Formula & System & Method & Remark & Result \\
\hline
gas-phase ligand exchange Sc(N(CH3)2)3 + AlH3 → ScH(N(CH3)2)2 + AlH2(N(CH3)2) & - & PBE0-D3(BJ)//ωB97X-D3(BJ) & not checked against measurements & ΔHr(T = 298 K) 1.5 kJ mol⁻¹ \\
low-density non-crystalline InGaZnO4 (mass density 4.75 g/cm³) & Ga atom (with a share of the trapped electrons; neighbours O at 1.84, 1.93 and 1.95 Å; nearest metal Zn at 2.40 Å; 3.74 Å from the defect) at an O vacancy holding one H (charge -1; as H on metal; the missing O was bonded to 1 Ga and 3 Zn; nearest metals Ga at 1.7 Å, Zn at 1.8 Å, Zn at 2.1 Å, Ga at 3.7 Å and In at 3.7 Å) & HSE06 on r²SCAN geometries & such values missed their lab check; a learned potential made the glass; it may ionize in a larger cell; metals trap two of the electrons, and in HSE06 such forms are almost never as stable as charge +1 & ⁷¹Ga quadrupolar coupling constant C_Q 30.9 MHz; electric field gradient asymmetry parameter 0.77 \\